DFT results

Crystal, Case, Functional, Remark, Result
dangling bond of N3≡Ga• type near the SiO2 interface with both polar faces of GaN, "0.7 Å into the GaN from interface 1, the Ga face, (0001), of GaN against SiO2, total charge 0, reaction: among the atoms of Ga-H + H2O, a step that breaks Ga-H and O-H and forms Ga-O, Ga-H and H-H", r2SCAN+rVV10, one path at one site in one model; a more direct path may be much lower; not checked against measurements, energy of the transition state relative to the neutral passivated site alone and H2O in the gas -0.73 eV
hydrogenated amorphous SiCN with 21 atomic percent hydrogen (simulated as Si46N32C26H28), "reaction Si-H + H2 → Si-H + H2 of one molecule with one Si-H bond, Si–H 1.49 Å, one bond taken as typical, target Si bearing 1 H, 2 N and 1 C, outgoing H linked to 1 Si", r2SCAN on r2SCAN+rVV10 geometries, "barely checked against measurements; the glass is a bond-switching model; other bonds change too; this glass's gap and easiest reactions may be those of defects; probably about 0.2 eV too low, to judge by coupled cluster on molecules", transition-state energy (relative to the free gas and the empty glass) 2.61 eV; activation barrier (from the molecule's lowest state beside the bond) 2.66 eV
alpha-Al2O3, "Y_Al–V_O pair, charge +1, spin 1/2, about C1 symmetry, nucleus: O with 4 Al at 1.87 to 1.96 Å, 3.29 Å from the atom with the most spin", r2SCAN on HSE06 geometries, in a test radical the isotropic part was over 25% off the all-electron value, isotropic ¹⁷O hyperfine coupling a -34.2 MHz; axial ¹⁷O hyperfine coupling b (A∥ = a + 2b) -6.46 MHz
Ta(CH3O)5(NH2)(ads) → Ta(CH3O)5(ads) + NH2(ads) on ε-TaN(10-11) (N termination), -, RPBE//rev-vdW-DF2, -, activation barrier from the adsorbed reactant 0.31 eV